DFT results

formula; symmetry; system; functional; remark; result
monoclinic Pb3(AsO4)2 (lead(II) arsenate); P21/c; temperature: 300; Boltzmann equation in r²SCAN; -; mean ratio of phonon line width to phonon frequency at 300 K (DFT-BTE, r2SCAN) 10.60 %
rhombohedral K2InHf2O2N3(10-17) surface; R-3m; -; DFT (r2SCAN); may be polar; specific surface energy 1.2 J m-2
orthorhombic MnPdPt2O6; Cmmm; temperature: 300; hybrid DFT (HSE06); -; "4-phonon scattering normalised by total scattering for heat-transporting modes at 300 K (phonon Boltzmann equation, HSE06 hybrid DFT) 8.6 %; κ-weighted median phonon MFP (HSE06, BTE, 300 K) 159.4 nm"
Be2Ge5N8; Pmn21; -; DFT (r2SCAN); -; calculated band-gap energy 2.9 eV
rhombohedral Ac3Pd4; R-3; -; anisotropic Eliashberg theory in r²SCAN; -; r2SCAN superconducting critical temperature from the anisotropic Eliashberg equations 0.2 K
rhombohedral LiSc3S4; R-3m; -; r²SCAN+rVV10; -; E_form -2.1 eV per atom
monoclinic AlNbO3(1 0 0) surface; C2/m; -; DFT (r2SCAN); -; specific surface energy 1.4 J m-2
Ra2Pb; Fm-3m; -; hybrid DFT (HSE06); -; "density 6.55 g/cm^3; E_compound − E_competing phases 43 meV/atom"
rhombohedral Sc2In2N; R-3m; -; DFT (r2SCAN); -; cell volume per atom 19 Å^3/atom
orthorhombic AgNbO3 (silver niobate); Pbcm; -; DFT (r2SCAN); -; total magnetic moment per atom 0.0 μB per atom
cubic Sr7LaO8; Fm-3m; -; r²SCAN+rVV10; -; "density 5.40 g/cm^3; E_compound − E_competing phases 30 meV/atom; cohesive energy 5.57 eV per atom; DOS at the Fermi level 0.16 per eV per atom"
cubic Ti7Fe17Si8; Fm-3m; -; DFT (r2SCAN); -; E_form -0.5 eV per atom
rhombohedral CrTiN2; R-3m; -; DFT (r2SCAN); -; "shear modulus 193 GPa; Young modulus 472 GPa"
Cs3Y2ScSe3S3; Cm; -; DFT (r2SCAN); -; total magnetic moment per atom 0.0 μB per atom
Si3P2; C2/m; -; hybrid DFT (HSE06); -; total magnetic moment per atom 0.0 μB per atom
tetragonal AgO (silver(I,III) oxide); P42/mmc; spin-orbit: if heavy; DFT (r2SCAN); -; "logarithmic moment ω_log of the Eliashberg spectral function at the r2SCAN level, after any spin-orbit correction 17.1 meV; clean-limit London penetration depth (r2SCAN, with any spin-orbit correction) 84 nm; r2SCAN superconducting coherence length in the clean limit, including any spin-orbit correction 20 nm; relative spread of the superconducting gap over the Fermi surface (r2SCAN, with any SOC correction) 36 %; λ × mean-squared phonon energy from r2SCAN (SOC correction included, if any) 712 meV²"
hexagonal W2Si3As3S4(0001) surface; P-6; -; r²SCAN+D4; -; specific surface energy 0.1 J m-2
Ru6Ag7Ge2Si3; P4/mmm; -; DFT (r2SCAN); -; bulk modulus B_0 161 GPa
orthorhombic TaNb6Al(1 0 1) surface; Pmm2; -; DFT (r2SCAN); -; specific surface energy 2.5 J m-2
tetragonal LiPd2Ga(1 0 1) surface; I4/mmm; -; DFT (r2SCAN); -; specific surface energy 1.3 J m-2
monoclinic Cs4K3GaAs2; C2/m; -; DFT (r2SCAN); -; "density 2.32 g/cm^3; E_compound − E_competing phases 54 meV/atom; cohesive energy 1.75 eV per atom; DOS at the Fermi level 0.36 per eV per atom"
MgBeMn2Ga4Mo3O16; P3m1; (01-12) surface; DFT (r2SCAN); may be polar; specific surface energy 1.6 J m-2
monoclinic KAgV2Te2O12; Cm; -; r²SCAN+U; -; calculated E_g (direct) 1.80 eV
rhombohedral CdAlSbTe; R3m; without spin polarization; hybrid DFT (HSE06); -; cell volume per atom 32 Å^3/atom